Calculated properties

Calculations on PdMnSeO₆ (P3̄1c) with r2SCAN+U yield a magnetic moment of 0.00 μB per atom.
Calculations on Bi₅Sr₈As (I4̄) with PBEsol yield a magnetic moment of 0.00 μB per atom.
Calculations on YCrB₂O₆ (R3̄) with r2SCAN+U (remark: the magnetic order is undecided) yield a magnetic moment of 0.30 μB per atom.
Calculations on Ba2ThS6 (P42/nmc) with r2SCAN+rVV10 yield a magnetic moment of 0.00 μB per atom.
With r2SCAN+rVV10, we obtain for CuCaN (P4₂/mmc) a magnetic moment of 0.00 μB per atom.
With r2SCAN+rVV10, we obtain for SnGa₂MgN₄ (Pc) a magnetic moment of 0.00 μB per atom.
With r2SCAN, we obtain for Al₃Ba₃N₅ (P1̄) a magnetic moment of 0.00 μB per atom.
Calculations on Zn2Sc2O5 (R3m) with HSE06 yield a magnetic moment of 0.00 μB per atom.
With r2SCAN, we obtain for GaFe₁₅Ge₄ (P4/mmm) a magnetic moment of 1.91 μB per atom.
Calculations on WNb₅ (Cmmm) with r2SCAN yield a magnetic moment of 0.00 μB per atom.
Calculations on Heusler MnPd₂Ge (Fm3̄m) with r2SCAN yield a magnetic moment of 1.08 μB per atom. In the lab, it shows a saturation moment per atom of 0.8 μB (L21, spontaneous magnetisation at 4.2 or 5 K).
Calculations on SnPbS₃ (Pnma) with HSE06+D3 yield a magnetic moment of 0.00 μB per atom.
With r2SCAN, we obtain for GaCu₃S₄ (I4̄2m) a magnetic moment of 0.00 μB per atom.
Calculations on Cs3Cd7 (Cmmm) with r2SCAN yield a magnetic moment of 0.00 μB per atom.
With HSE06, we obtain for orthorhombic ZnSnN2 (Pna21) a magnetic moment of 0.00 μB per atom.
With r2SCAN, we obtain for Ni₂Sc₃Si₃ (Cmcm) a magnetic moment of 0.00 μB per atom.